1. gaseous Te(vinyl)2⁻, doublet, anion of: divinyltellurium: ωB97X-D3(BJ) (remark: the ion is at best metastable) Te–C distance (center to ligand) 2.263 Å, θ(C–Te–C) 138 °
2. gaseous TeMe(NEtMe): PBE0-D3(BJ) Te-C bond distance, center to ligand 2.145 Å, Te-N bond distance, center to ligand 2.025 Å, q_IAO of the central Te 0.44 e, Bader partial charge on the Te centre 0.67 e
3. gaseous Te(iPr)⁺, triplet, cation of: isopropyltellurium: ωB97X-D3(BJ) Te–C distance (center to ligand) 2.134 Å
4. gaseous TeMe(SiMe3): PBE0-D3(BJ) Te-C bond distance, center to ligand 2.151 Å, Te-Si bond distance, center to ligand 2.508 Å, q_IAO of the central Te -0.01 e, Bader partial charge on the Te centre -0.31 e
5. gaseous Te(iPr)F, name: fluoro(isopropyl)tellurium: ωB97X-D3(BJ) Te–C distance (center to ligand) 2.126 Å, Te–F interatomic distance 1.922 Å, C-Te-F bond angle 94 °
6. gaseous Te(iPr)⁻, singlet, anion of: isopropyltellurium: ωB97X-D3(BJ) Te–C distance (center to ligand) 2.170 Å
7. gaseous Te(nPr)Cl: PBE0-D3(BJ) Te-C bond distance, center to ligand 2.143 Å, Te-Cl bond distance, center to ligand 2.341 Å, q_IAO of the central Te 0.42 e, Bader partial charge on the Te centre 0.63 e
8. gaseous Te(iPr)F⁻, doublet, anion of: fluoro(isopropyl)tellurium: ωB97X-D3(BJ) Te–C distance (center to ligand) 2.148 Å, Te–F interatomic distance 2.313 Å, C-Te-F bond angle 78 °
9. gaseous Te(tBu), name: (tert-butyl)tellurium: ωB97X-D3(BJ) Te–C distance (center to ligand) 2.158 Å
10. gaseous TeMe(SH)⁻, doublet, anion of: methyl(sulfanyl)tellurium: ωB97X-D3(BJ) Te–C interatomic distance 2.143 Å, Te–S interatomic distance 2.917 Å, C-Te-S bond angle 84 °
11. gaseous TeMe(SiH3)⁻, doublet, in loosely held pieces, anion of: methyl(silyl)tellurium: ωB97X-D3(BJ) Te–C interatomic distance 3.561 Å, Te–Si interatomic distance 2.404 Å